Computed values

Compound & Space group & Theory & Remark & Formation energy referenced to the F-43m phases of BN and InN [meV per atom] \\
\hline
tetragonal InBN₂ & P-4m2 & r2SCAN+D3(BJ) & doubtful: it includes the strain energy of another functional's geometry & 633.9 \\